Calculated properties

According to AM05, ZnKP [P-6m2, No. 187] has an electron band mass of 0.14 m_0.
According to DFT (PBEsol), Ti3Co [P4/mmm, No. 123] has a ρ_calc of 5.836 g/cm^3, an average nearest-neighbor distance ⟨dNN⟩ of 2.607 Å, an a of 2.953 Å, a c-axis lattice parameter of 6.610 Å and a mean distance between the Ti site and its first-shell neighbors of 2.796 Å.
According to PET-OMAD-S (machine-learned potential), lanthanum oxytelluride (La2O2Te) [I4/mmm, No. 139] (ε_biax = +1.5% in the (001) plane) has an elastic strain energy of 3.879 meV per atom and a mean biaxial stress (tension positive) of 1.687 GPa.
According to PET-MAD-S 1.6 (machine-learned potential), B2 cobalt aluminide [Pm-3m, No. 221] (ε_biax = +2.25% in the (111) plane) has an elastic strain energy of 13.71 meV per atom and a mean biaxial stress (tension positive) of 8.369 GPa.
At the DFT (PBE) level, FeSeS [Pmn21, No. 31] shows a ΔH_mix relative to FeS2 (Pnnm) and FeSe2 (Pnnm) of 19.67 meV per atom.
At the DFT (PBEsol) level, L21 InPd2Sc shows a mean density of states in a window of roughly ±0.2 eV centred on EF of 0.496 states/eV per atom, an average Fermi velocity of 6.432 10⁵ m/s, a modulus of rigidity (Hill average) of 42.41 GPa, a Hill-averaged Young's modulus of 115.3 GPa, a C11 of 163.5 GPa and a C12 of 123.3 GPa.
According to DFT (PBEsol), ordered Hf0.5Ti0.5C [P4/mmm, No. 123] has a mean density of states in a window of roughly ±0.4 eV centred on EF of 0.162 states/eV per atom, a modulus of rigidity (Hill average) of 184.7 GPa, a Hill-averaged Young's modulus of 446.3 GPa, a frequency of the highest optical mode at Γ in the computed cell of 653.8 cm-1, a ΔH_mix relative to TiC (Fm-3m) and HfC (Fm-3m) of 66.83 meV per atom and a VRH Poisson's ratio of 0.208.
According to MEAM (force field), rock-salt niobium monocarbide (ε_biax = +1.6% in the (111) plane) has an elastic strain energy of 11.38 meV per atom and a mean biaxial stress (tension positive) of 9.433 GPa.